[DFT (PBEsol)] intermetallic HfPdSn (P6₃mc), neutral point defect Hᵢ, 36-atom cell, chemical potentials of the pure elements: formation energy = 0.47 eV
[DFT (PBEsol)] CuBa₂GeSi₂ (Fmmm), neutral point defect Cu_{Si}, 24-atom cell, chemical potentials of the pure elements: formation energy = 1.43 eV
[r²SCAN+rVV10] intermetallic ZrCd (P4/nmm), neutral point defect Va_{Cd}, 36-atom supercell, Cd-rich conditions: formation energy = 1.43 eV
[DFT (r2SCAN)] CdZn3STe3 (Pm), neutral Te vacancy (site 6 of 6), 32-atom cell, from the pure elements: formation energy = 3.50 eV
[OFR2] intermetallic CaTi₂Ir₂ (I4/mmm), neutral point defect Irᵢ, 25-atom cell, chemical potentials of the pure elements (remark: doubtful: it includes the strain energy of another functional's geometry): formation energy = 0.73 eV
[hybrid DFT (HSE06)] intermetallic Sr₃Pt₇Au₂ (C2/m), neutral point defect Va_{Pt} (6-fold site), 36-atom cell, chemical potentials of the pure elements (remark: doubtful: it includes the strain energy of another functional's geometry): formation energy = 1.92 eV
[DFT (PBEsol)] ZrHf₃C₂N₂ (C2/m), neutral point defect Va_{C}, 32-atom cell, chemical potentials of the pure elements: formation energy = 1.61 eV
[DFT (r2SCAN)] intermetallic Sc₅RuPd₄ (P4/mmm), neutral point defect Sc_{Ru}, 40-atom cell, chemical potentials of the pure elements (remark: doubtful): formation energy = 2.53 eV
[rMS-RPBEl] intermetallic Hf₂Pt₉Ga (P4/mmm), neutral point defect Va_{Pt} (site 3 of 4), 24-atom cell, chemical potentials of the pure elements (remark: doubtful: it includes the strain energy of another functional's geometry): formation energy = 2.51 eV
[DFT (r2SCAN)] In4Ga3PAs6 (P1), neutral In-on-Ga antisite (site 1 of 3), 28-atom cell, from the pure elements: formation energy = 0.16 eV
[PET-OMat-S (machine-learned potential)] barium lanthanum telluride (BaLaTe₂) (P4/mmm), neutral point defect Va_{La}, 32-atom cell, chemical potentials of the pure elements: formation energy = 1.23 eV
[DFT (PBEsol)] barium scandium gold sulfide (BaScAuS₃) (Cmcm), neutral point defect Va_{S} (3-fold site), 36-atom cell, chemical potentials of the pure elements: formation energy = 1.84 eV
[hybrid DFT (HSE06)] intermetallic Ta₃Ni (Pm-3n), neutral point defect Va_{Ni}, 32-atom supercell, Ni-rich conditions (remark: doubtful: it includes the strain energy of another functional's geometry): formation energy = 3.81 eV
[optB88-vdW] TaNbN2 (P-3m1), neutral N vacancy, 36-atom cell, from the pure elements (remark: doubtful: it includes the strain energy of another functional's geometry): formation energy = 4.13 eV
[PET-OMAD-S (machine-learned potential)] InSc₄GeC₂ (P-6m2), neutral point defect Va_{C}, 32-atom cell, chemical potentials of the pure elements: formation energy = 1.41 eV
[MACE-MPA-0 (machine-learned potential)] yttrium scandium aluminum nitride (Y₆ScAlN₈) (R-3m), neutral point defect Va_{Y} (site 1 of 3), 48-atom cell, chemical potentials of the pure elements: formation energy = 6.88 eV
[DFT (LDA)] intermetallic CoAu₂Cu₃Sn₆ (P3m1), neutral point defect Va_{Sn} (site 3 of 6), 36-atom cell, chemical potentials of the pure elements (remark: doubtful: it includes the strain energy of another functional's geometry): formation energy = 1.85 eV
[DFT (PBEsol)] yttrium scandium nitride (YScN₂) (C2), neutral point defect Y_{Sc} (site 1 of 3), 36-atom cell, chemical potentials of the pure elements: formation energy = 0.48 eV
[PET-MAD-S 1.6 (machine-learned potential)] Nb7Pt (R-3m), neutral Nb vacancy (site 2 of 3), 32-atom cell, Pt-rich: formation energy = 1.59 eV
[DFT (PBEsol)] intermetallic ZrVMn₄ (F-43m), neutral point defect Va_{V}, 24-atom cell, chemical potentials of the pure elements: formation energy = 3.19 eV
[SCAN] yttrium scandium niobium germanide (YScNb₂Ge₂) (P4mm), neutral point defect Sc_{Y}, 24-atom cell, chemical potentials of the pure elements (remark: doubtful: it includes the strain energy of another functional's geometry): formation energy = 0.09 eV
[hybrid DFT (HSE06)] rubidium strontium calcium arsenide (Rb₂SrCaAs₂) (P-4m2), neutral point defect Va_{Sr}, 24-atom cell, chemical potentials of the pure elements (remark: doubtful: it includes the strain energy of another functional's geometry): formation energy = 4.34 eV
[DFT (LDA)] SbSeCl (P2₁/m), neutral point defect Se_{Sb}, 24-atom cell, chemical potentials of the pure elements: formation energy = 1.76 eV
[hybrid DFT (HSE06)] intermetallic MoPd₁₂ (Im-3), neutral point defect Mo_{Pd}, 26-atom supercell, Pd-rich conditions (remark: doubtful: it includes the strain energy of another functional's geometry): formation energy = 0.60 eV